Simulation summary

Crystal; Space group; Case; Theory; Mean atomic volume [Å^3/atom]
HgRb2F4; I4/mmm, tetragonal; at 2 GPa; AM05; 19.4